Calculated properties

compound  space group  case  theory  remark  ¹⁷⁷Hf isotropic hyperfine parameter a_iso [MHz]  ¹⁷⁷Hf dipolar HFC A_dip (A∥ = A_iso + 2A_dip) [MHz]
monoclinic HfO2  -  complex of a Si atom occupying a Hf lattice site and the O vacancy, charge -1, spin 1/2, on the O site with 3 Hf at a mean 2.08 Å, about C1 symmetry, nucleus: Hf with 6 O at 2.02 to 2.27 Å and 1 Si at 2.75 Å, 2.75 Å from the atom with the most spin  HSE06  the isotropic part lacks core polarization  43.2  8.19
ordered Hf0.5Zr0.5O2  Pc, no. 7  complex of the O vacancy and the H interstitial, polar orthorhombic phase, Hf and Zr in alternate (001) planes, charge -2, spin 1/2, on the O site with 1 Hf and 2 Zr at a mean 2.11 Å, about C1 symmetry, nucleus: Hf with 7 O at 2.05 to 2.24 Å, 3.55 Å from the atom with the most spin  PBEsol on HSE06 geometries  hardly checked against measurements for such a metal; the isotropic part lacks core polarization  11.0  0.22
zircon-type HfO4Si  -  O vacancy, charge -3, spin 1/2, about Cs symmetry, nucleus: Hf with 6 O at 2.20 to 2.74 Å, 1 Si at 2.53 Å and 1 Hf at 3.06 Å, with the most spin  PBEsol on HSE06 geometries  hardly checked against measurements for such a metal; the state is in doubt; the orbital term is left out, and may be large; the isotropic part lacks core polarization  -23.2  9.96